First-principles data

| formula | system | theory | near-Fermi-level density of states (DOS, window half-width ≈ 0.2 eV) [states/eV per atom] |
|---|---|---|---|
| Ta7Cr6 | (10-11) film, about 8 Å thick, with W for the outermost Cr | vdW-DF-cx | 1.139 |